[r2SCAN] ZnZrY (Cmcm, orthorhombic): imaginary dielectric function ε2 (interband only) at 3 eV = 14, imaginary dielectric function ε2 (interband only) at 5 eV = 5.7
[r2SCAN+rVV10] Bi6AuPd3Sb2 (R-3, rhombohedral): imaginary dielectric function ε2 (interband only) at 3 eV = 14, imaginary dielectric function ε2 (interband only) at 5 eV = 5.1
[r2SCAN] Ag2NiLa2 (C2/m, monoclinic): imaginary dielectric function ε2 (interband only) at 3 eV = 10, imaginary dielectric function ε2 (interband only) at 5 eV = 4.0
[r2SCAN] Ti5Si2Te (I4/mcm, tetragonal): imaginary dielectric function ε2 (interband only) at 0.5 eV = 52, imaginary dielectric function ε2 (interband only) at 0.75 eV = 41, imaginary dielectric function ε2 (interband only) at 1 eV = 34, imaginary dielectric function ε2 (interband only) at 1.25 eV = 27, imaginary dielectric function ε2 (interband only) at 1.5 eV = 22, imaginary dielectric function ε2 (interband only) at 2 eV = 17
[r2SCAN] Ir2NiCr (I4/mmm, tetragonal): imaginary dielectric function ε2 (interband only) at 3 eV = 26, imaginary dielectric function ε2 (interband only) at 5 eV = 6.4
[r2SCAN] AgPt3Ca4 (Pmm2, orthorhombic): imaginary dielectric function ε2 (interband only) at 3 eV = 10, imaginary dielectric function ε2 (interband only) at 5 eV = 4.8
[r2SCAN] NbTiZr2O (P4/mmm, tetragonal): imaginary dielectric function ε2 (interband only) at 0.5 eV = 70, imaginary dielectric function ε2 (interband only) at 0.75 eV = 47, imaginary dielectric function ε2 (interband only) at 1 eV = 37, imaginary dielectric function ε2 (interband only) at 1.25 eV = 32, imaginary dielectric function ε2 (interband only) at 1.5 eV = 30, imaginary dielectric function ε2 (interband only) at 2 eV = 23
[r2SCAN] Cu4ScY (Immm, orthorhombic): imaginary dielectric function ε2 (interband only) at 3 eV = 10, imaginary dielectric function ε2 (interband only) at 5 eV = 6.1
[r2SCAN] Y4Pd12Zn (Im-3m): imaginary dielectric function ε2 (interband only) at 0.5 eV = 27, imaginary dielectric function ε2 (interband only) at 0.75 eV = 5.9, imaginary dielectric function ε2 (interband only) at 1 eV = 4.0, imaginary dielectric function ε2 (interband only) at 1.25 eV = 17, imaginary dielectric function ε2 (interband only) at 1.5 eV = 32, imaginary dielectric function ε2 (interband only) at 2 eV = 27
[r2SCAN] La2Ni4PdP3 (P-4m2): imaginary dielectric function ε2 (interband only) at 0.5 eV = 45, imaginary dielectric function ε2 (interband only) at 0.75 eV = 23, imaginary dielectric function ε2 (interband only) at 1 eV = 19, imaginary dielectric function ε2 (interband only) at 1.25 eV = 19, imaginary dielectric function ε2 (interband only) at 1.5 eV = 24, imaginary dielectric function ε2 (interband only) at 2 eV = 15
[r2SCAN] ZnMo4Ti5 (P4/mmm, tetragonal): imaginary dielectric function ε2 (interband only) at 3 eV = 19, imaginary dielectric function ε2 (interband only) at 5 eV = 12
[r2SCAN+rVV10] Bi4Ca12N3Se (Im-3m, cubic): imaginary dielectric function ε2 (interband only) at 3 eV = 9.9, imaginary dielectric function ε2 (interband only) at 5 eV = 6.6
[r2SCAN] Cr2MoV2 (R-3m, rhombohedral): imaginary dielectric function ε2 (interband only) at 0.5 eV = 113, imaginary dielectric function ε2 (interband only) at 0.75 eV = 53, imaginary dielectric function ε2 (interband only) at 1 eV = 47, imaginary dielectric function ε2 (interband only) at 1.25 eV = 38, imaginary dielectric function ε2 (interband only) at 1.5 eV = 29, imaginary dielectric function ε2 (interband only) at 2 eV = 33
[r2SCAN] GaAuSc4O (Cmcm, orthorhombic): imaginary dielectric function ε2 (interband only) at 0.5 eV = 12, imaginary dielectric function ε2 (interband only) at 0.75 eV = 33, imaginary dielectric function ε2 (interband only) at 1 eV = 35, imaginary dielectric function ε2 (interband only) at 1.25 eV = 33, imaginary dielectric function ε2 (interband only) at 1.5 eV = 26, imaginary dielectric function ε2 (interband only) at 2 eV = 19
[r2SCAN] Ga2Au7Sr2 (C2/m, monoclinic): imaginary dielectric function ε2 (interband only) at 3 eV = 5.5, imaginary dielectric function ε2 (interband only) at 5 eV = 4.9
[r2SCAN] Fe2UP2 (I4/mmm, tetragonal): imaginary dielectric function ε2 (interband only) at 3 eV = 10, imaginary dielectric function ε2 (interband only) at 5 eV = 10